Calculated properties

At the HSE level, the (010) surface of In3Al2P5 in Cm (4.0 Å film) shows an ionization potential (IP) of 6.13 eV.
At the LDA level, the (112̄0) facet of MgTiN₂ in R3̄m (13.5 Å thick film) shows an ionization potential (IP) of 4.34 eV.